Zn2CuNi in Pmmm, No. 47, (110)-oriented surface, d_slab = 6.3 Å
functional: GGA-PBEsol
surface energy: 1.47 J/m²

Al6MoTi in C2/m, No. 12, (010)-oriented surface, d_slab = 9.5 Å
functional: r2SCAN+D3(BJ)-ATM
density of states within about 0.2 eV of the Fermi level: 0.485 states/eV per atom

AlN in Fm-3m, (001) surface, 4.0 Å film
functional: GGA-PBE
ionization energy: 4.93 eV
experimental value: AlN (P63mc): ionisation energy = 9.5 eV (air-exposed epitaxial film, unchanged after sputter and anneal, synchrotron ARUPS)

ordered Si0.75Ge0.25 in P-4m2, No. 115
functional: GGA-PBEsol
elastic Debye temperature: 517.6 K